Be2PN3 in Cmc21 was studied in r2SCAN, where its calculated maximum gap around the Fermi energy equals 5.530 eV and its calculated energy gap between occupied and unoccupied states equals 5.530 eV.